Computed values

Formula	Symmetry	Case	Method	Remark	Surface energy [J/m²]
PaCoPb	F-43m	(310) surface, no spin	DFT-r2SCAN	perhaps lowered by a distortion	1.27
Sr2TiTaO6	Fm-3m, cubic	(210) facet	r2SCAN+rVV10	-	1.83